Calculated properties

cuprite (Cu2O) | r²SCAN with the gap of HSE06, with independent particles | extinction coefficient k of the film at 193 nm: 1.82 | film refractive index at 193 nm: 1.25